crystal & space group & case & method & remark & result \\
\hline
Mo3Al & Pm-3n & antisite disorder, long-range order parameter 0.89, where 1 is ordered and 0 random, atoms at rest, averaged over directions & LDA + Kubo-Greenwood on PBEsol geometries & not checked against measurements & residual resistivity 103 μΩ cm \\
α-quartz SiO2 & P3221 & S on O's site, net spin 0 μB at charge +2 and 1 μB at charge +1 & DD-r2SCAN & it has rearranged away from the named sites; the same atoms are lower as another defect; a lower electronic state was found; such values missed their lab check & relaxation energy (charge +2, from the geometry of charge +1) 2.66 eV; relaxation energy (charge +1, from the geometry of charge +2) 4.07 eV \\
SiO2/GaN (polar faces) & - & Ga atom (bonded to 3 N at 1.87 to 1.89 Å; 0.0 Å from the defect's centre; 1.1 Å into the GaN from the interface at the Ga face (0001) of GaN) at a Ga dangling bond (backed by three N) (charge +1; 1.1 Å into the GaN from the interface at the Ga face (0001) of GaN) in a stack & hybrid DFT (HSE06) & one small model of the interface & intrinsic-atomic-orbital (IAO) charge of Ga (ground state) 0.96 e \\
the gas-phase reaction AlMe2(NSi2H6) → AlMe2 + NSi2H6 & - & NSi2H6: disilylamido & a collision-limit estimate on CCSD(T)//PBE0-D3(BJ) & not checked against measurements & log10 of an upper bound on the high-pressure rate constant in s⁻¹ (200 °C) -34.5; log10 of an upper bound on the high-pressure rate constant in s⁻¹ (300 °C) -25.1; log10 of an upper bound on the high-pressure rate constant in s⁻¹ (400 °C) -18.5 \\
freestanding (111)-oriented HfO2 thin film 5 cation layers thick, cut from the ferroelectric orthorhombic Pca2_1 phase & - & polar axis along c, under -3% biaxial strain, clean surfaces labeled by the as-cut polarization & r2SCAN on r2SCAN+rVV10 geometries & not checked against measurements & energy of the equally strained crystal that it was cut from relative to the bulk monoclinic (P21/c) phase without strain 161.7 meV per cation \\
Ru(0001) with subsurface interstitial P & - & energetically most favourable site 2.15–4.3 Å into the slab, at 1.7 P atoms per square nanometre & rev-vdW-DF2 & - & vibrational frequency of P in the fixed host (lowest of three modes) 347 cm⁻¹; vibrational frequency of P in the fixed host (middle of three modes) 480 cm⁻¹; vibrational frequency of P in the fixed host (highest of three modes) 544 cm⁻¹ \\
substitutional As at the Mo site 2.4 Å below the Si-terminated Mo3Si(110) surface & - & - & rev-vdW-DF2 & - & height of As above the clean surface's top atoms -2.59 Å; displacement of As from the lattice site 0.29 Å; distance from As to the nearest Mo 2.43 Å; distance from As to the nearest Si 2.52 Å; Bader charge of As -0.50 e; largest displacement of a host atom 0.18 Å \\
amorphous In-Ga-Zn oxide (In:Ga:Zn = 2:2:1) & - & O atom (bonded to 1 In and 2 Ga at 1.83 to 2.11 Å), defect-free, quenched sample 7 & DFT (r2SCAN) & such values missed their lab check; a learned potential made the glass & quadrupole coupling C_Q of ¹⁷O 5.92 MHz; field-gradient asymmetry η 0.18 \\
vacancy of Se beside a vacancy of Se across the layer in free-standing monolayer SnSe (puckered) & - & - & hybrid DFT (HSE06) & an unsure charge correction; such values missed their lab check & transition level above valence band (+2/0) 0.42 eV; transition level below conduction band (+2/0) 1.18 eV; transition level relative to the vacuum level (+2/0) -4.36 eV \\
amorphous In-Ga oxide (In:Ga = 1:1) & - & O atom (bonded to 1 In and 2 Ga; 3.44 Å from the defect) at interstitial H (charge -1; as a hydroxyl; nearest metals Ga at 2.5 Å, In at 2.7 Å, Ga at 2.8 Å, In at 3.1 Å and Ga at 3.3 Å) & HSE06 on r2SCAN geometries & such values missed their lab check; a learned potential made the glass; it may ionize in a larger cell; metals trap two of the electrons, and in HSE06 such forms are almost never as stable as charge +1; includes a lasting rearrangement of the glass & quadrupole coupling C_Q of ¹⁷O 5.03 MHz \\
the gas-phase dissociative electron attachment e⁻ + HfEt(NMe2) → HfEt⁻ + NMe2 & - & - & B2GP-PLYP-D3(BJ)//ωB97X-D3(BJ) & not checked against measurements; the spin-orbit correction may lower a closed shell slightly too much & thermochemical threshold energy at 0 K 4.12 eV \\
fluorine-passivated α-Al2O3(0001) with 15.3 fluorine atoms per nm² & - & ligand transfer F* + TiCl4 → Cl* + TiFCl3, which hands Cl to a top Al atom (originally bonded to 3 O and 3 F), A = 1.37 nm² per surface cell & rev-vdW-DF2//r2SCAN+rVV10 & r2SCAN+rVV10 missed its lab check on barriers; a surface atom is also pulled from its site & activation barrier (from the adsorbed state) 2.46 eV; transition-state energy (relative to the separated reactants) 2.17 eV; reverse barrier (from the adsorbed products) 0.78 eV \\
F on O's site in amorphous In-Ga-Zn oxide (In:Ga:Zn = 1:2:1) & - & at an O site originally bonded to Ga at 1.84 Å, Ga at 1.87 Å, Zn at 2.33 Å & hybrid DFT (HSE06) & a learned potential made the glass; not checked against measurements; one site in one model & reaction energy of filling the O vacancy (negative if favourable) (from ½F2, charge 0 when empty and +1 when filled, Fermi level at the conduction band minimum) -4.51 eV; reaction energy of filling the O vacancy (negative if favourable) (from ½F2, charge +2 when empty and +1 when filled, Fermi level at the conduction band minimum) -4.65 eV \\
polar Pca2₁ ZrO2 containing Ba on 9.38% of cation sites together with compensating O-site vacancies on 4.69% of O sites & - & cell and ions relaxed to zero stress, single Zr29Ba3O61 SQS cell & r2SCAN+rVV10 & not checked against measurements; the polar phase is strongly distorted & calculated band gap (counting any defect levels) 4.08 eV \\
amorphous-phase InGaZnO4 & - & In atom (neighbours O at 2.15, 2.15, 2.28, 2.28 and 2.43 Å; nearest metal Zn at 2.98 Å; 1.89 Å from the defect) with the most spin in its sphere at an O vacancy (charge +1; the missing O was bonded to 1 In, 1 Ga and 1 Zn; nearest metals In at 1.9 Å, Zn at 2.1 Å, Ga at 2.3 Å, In at 3.0 Å and In at 3.4 Å) & DFT (r2SCAN) & a learned potential made the glass; it may ionize in a larger cell; this form is never the stable one in HSE06 & net s spin on the atom (in its PAW sphere) 0.109 electrons; net p spin on the atom (in its PAW sphere) 0.043 electrons; net d spin on the atom (in its PAW sphere) 0.002 electrons \\
the gas-phase reaction cyclo[C(CH3)(SiI3)CHCHCHCH] → MeCp + SiI3 & - & - & ωB97M(2)//PBE0-D3(BJ) & not checked against measurements & reaction enthalpy at 298 K 279.1 kJ/mol \\
gaseous AlMe2(NHtBu) & - & name: (tert-butylamido)dimethylaluminium & PBE0-D3(BJ)//ωB97X-D3(BJ) & not checked against measurements & adiabatic ionization energy 7.73 eV \\
the reaction Ru(tmm)(CO)3(g) + 6 Al(CH3)3(g) → RuAl6(s) + CH3CCH(g) + 1/2 C2H2(g) + 3 CO(g) + 1/2 H2(g) + 18 CH3(g) & - & tmm: trimethylenemethane & optB88-vdW//rev-vdW-DF2 & this method missed its lab check, putting depositions too far uphill & electronic reaction energy 35.08 eV; reaction free energy with each gas at 1 bar (200 °C) 22.88 eV; reaction free energy with each gas at 1 bar (300 °C) 20.72 eV; reaction free energy with each gas at 1 bar (400 °C) 18.59 eV \\
the reaction CH2CH* → CH2* + CH* on Si-terminated Mo5Si3(110) & - & - & harmonic transition-state theory on rev-vdW-DF2 & this method missed its lab check on barriers & log10 of the forward rate constant in s⁻¹ (200 °C) 3.1; log10 of the forward rate constant in s⁻¹ (300 °C) 4.9; log10 of the forward rate constant in s⁻¹ (400 °C) 6.1; log10 of the backward rate constant in s⁻¹ (300 °C, per site at unit coverages) 3.8 \\
Zn5Sr & P6/mmm & at the r2SCAN equilibrium geometry & r2SCAN + SOC + Boltzmann transport with a constant relaxation time & the same calculation in r2SCAN missed its lab check on Hall coefficients for a constant mean free path & ordinary weak-field Hall coefficient at 295 K (negative if electron-like) (field along a) 0.318 ×10⁻¹⁰ m³/C; ordinary weak-field Hall coefficient at 295 K (negative if electron-like) (field along c) 1.04 ×10⁻¹⁰ m³/C; ordinary weak-field Hall coefficient at 295 K (negative if electron-like) (averaged over directions) 0.559 ×10⁻¹⁰ m³/C \\
In-Ga-O in the amorphous phase (In:Ga at. ratio 3:1) & - & nearest metal to an H on metal at an O vacancy holding one H (charge +1) & HSE06 ΔSCF on r2SCAN geometries & not checked against measurements; a learned potential made the glass; without the cell's charged background, about 0.2 eV higher per unit of positive charge; some sites include a lasting rearrangement of the glass & core-level In 3d binding-energy shift (relative to its element's mean in the defect-free film, mean over 5 sites where that is In) 0.25 eV; core-level In 3d binding-energy shift (relative to its element's mean in the defect-free film, lowest of 5 sites where that is In) 0.13 eV; core-level In 3d binding-energy shift (relative to its element's mean in the defect-free film, highest of 5 sites where that is In) 0.39 eV \\
lone cobalt atom on a free-standing one-layer GaS membrane with one missing S atom in the top face & - & - & HSE06+rVV10 on r2SCAN+rVV10 geometries & not checked against measurements; leaving the opening costs more & barrier to pass through the sheet from its deepest site 2.97 eV \\
W(CO)6 on beta-Si3N4 (0001) having 6.0 NH2/nm² plus 6.0 NH/nm² & - & molecular adsorption, coverage 0.67 nm⁻² & RPBE-D3//r2SCAN+rVV10 & not checked against measurements; at best metastable, as a reacted form is lower in r2SCAN+rVV10 & adsorption energy (negative if bound) -0.43 eV \\
ZrHfO4 & P-1 & Cu substituting for Zr (Cu(Zr)), ordered alloy & r2SCAN with HSE06 band edges & a further charge may be stable; this method missed its lab check & lowest stable charge -3 e \\